beta-tungsten monoboride [Cmcm, No. 63], +0.8% [010] uniaxial strain
functional: BEEF-vdW
D(E) averaged from about 0.2 eV below to about 0.2 eV above EF: 0.422 states/eV per atom
avg. Fermi velocity vF: 6.325 10⁵ m/s
elastic strain energy: 0.733 meV/atom
uniaxial tensile stress (negative in compression): 2.515 GPa

ZnCoRhTa [I-4m2, No. 119]
functional: BEEF-vdW
D(E) averaged from about 0.2 eV below to about 0.2 eV above EF: 0.389 states/eV per atom
avg. Fermi velocity vF: 4.930 10⁵ m/s

NbNaCs2OBr5 [I4mm, No. 107]
functional: MGGAC
remark: doubtful: the average over energy may be far from the value at the Fermi level itself, and can even change the other way
D(E) averaged from about 0.2 eV below to about 0.2 eV above EF: 0.511 states/eV per atom

Li3Ag5 [P4/mmm, No. 123], (110) plane strained biaxially by -0.5%
functional: r²SCAN
D(E) averaged from about 0.2 eV below to about 0.2 eV above EF: 0.328 states/eV per atom
elastic strain energy: 0.521 meV/atom
mean biaxial stress (tension positive): -0.458 GPa

Nb2YKO6 [I-42m, No. 121], using the KLaNb2O6 cell parameters
functional: LDA
D(E) averaged from about 0.2 eV below to about 0.2 eV above EF: 0.372 states/eV per atom

BaCuF6 [R-3m]
functional: r²SCAN
D(E) averaged from about 0.2 eV below to about 0.2 eV above EF: 0.468 states/eV per atom
spin polarization near EF: 99.58 %
max. atomic spin moment ms: 0.609 Bohr magnetons

InPd5Zr4 [P4/mmm, No. 123], under uniaxial strain of +2% in the [110] direction, other dimensions fixed
functional: r²SCAN+D3(BJ)
D(E) averaged from about 0.2 eV below to about 0.2 eV above EF: 0.908 states/eV per atom

WTa3S6 [R3, No. 146]
functional: TM
remark: doubtful: the average over energy may be far from the value at the Fermi level itself, and can even change the other way
D(E) averaged from about 0.2 eV below to about 0.2 eV above EF: 0.521 states/eV per atom

TiGe [P63/mmc]
functional: PBEsol
D(E) averaged from about 0.2 eV below to about 0.2 eV above EF: 0.282 states/eV per atom
avg. Fermi velocity vF: 3.327 10⁵ m/s

In2Au2Mg2Sr [R-3m, No. 166]
functional: rSCAN
D(E) averaged from about 0.2 eV below to about 0.2 eV above EF: 0.370 states/eV per atom

Ti2NbSSe5 [P3m1, No. 156], (0001)-plane biaxial strain: +3%, cell clamped out of plane
functional: r²SCAN
remark: doubtful
D(E) averaged from about 0.2 eV below to about 0.2 eV above EF: 0.463 states/eV per atom

Mn2Fe5In [I4/mmm], on the lattice of Mn2Fe5Al
functional: PBEsol
D(E) averaged from about 0.2 eV below to about 0.2 eV above EF: 1.221 states/eV per atom
Hill-averaged shear modulus GH: 75.76 GPa
aggregate Young's modulus Y (VRH): 208.7 GPa
elastic tensor component C11: 432.6 GPa
elastic tensor component C12: 130.1 GPa
elastic tensor component C13: 285.4 GPa

Co3RhC [Pm-3m, No. 221]
functional: PBEsol
D(E) averaged from about 0.2 eV below to about 0.2 eV above EF: 1.627 states/eV per atom
spin polarization near EF: -31.09 %
Hill-averaged shear modulus GH: 89.07 GPa
aggregate Young's modulus Y (VRH): 234.0 GPa
elastic tensor component C11: 373.9 GPa
elastic tensor component C12: 126.9 GPa

Sc4CGa2 [I4/mmm]
functional: LDA
D(E) averaged from about 0.2 eV below to about 0.2 eV above EF: 0.442 states/eV per atom

RhSi2 [Fm-3m, No. 225], using the RhGe2 cell parameters
functional: rSCAN
D(E) averaged from about 0.2 eV below to about 0.2 eV above EF: 0.351 states/eV per atom
avg. Fermi velocity vF: 7.944 10⁵ m/s

Mo2ZrSe4Te2 [Cm, No. 8], (010) plane strained biaxially by +3%
functional: BEEF-vdW
D(E) averaged from about 0.2 eV below to about 0.2 eV above EF: 0.458 states/eV per atom